DFT results

B3LYP-D4/C-PCM with no outer waters predicts that [TiO2Cl(OH)]2- (solvent: water) (tetrahedral, singlet) has a highest harmonic frequency of 3811 cm^-1.
RPBE//rev-vdW-DF2 gives the reaction Ti(CH3CH(CH2)CH3)(N(CH3)2)2Cl* → Ti(CH3C(CH2)CH3)(N(CH3)2)2Cl* + H* on Al-terminated γ-TiAl(110) (remark: further bonds break past the saddle) an ETS − EIS, with the adsorbed reactant as initial state of 1.50 eV.
DFT (r2SCAN) gives O at the Σ3 (112)[1-10] symmetric tilt grain boundary in bcc W (one solute atom per 0.74 nm²) (remark: only its sign was checked against measurements) a change in ideal work of separation per segregant atom, Rice-Wang thermodynamic model, segregant at its most favourable site on either fracture surface (negative if embrittling) of -3.69 eV and a change in ideal work of separation per area, solute in its most stable free-surface site on either side of -0.80 J m⁻².
DFT (LDA) gives a bilayer of α-In2Se3-type In2S3 (fourfold side up) on α-In2Se3-type In2S3 (fourfold side down) sliding from AbBcA BcAaB to AbBcA CaBbC stacking (sites lettered from the bottom, anions in capitals) (remark: not checked against measurements; the LDA lacks long-range dispersion) an interlayer binding energy (in AbBcA BcAaB stacking) of 10.39 meV/Å².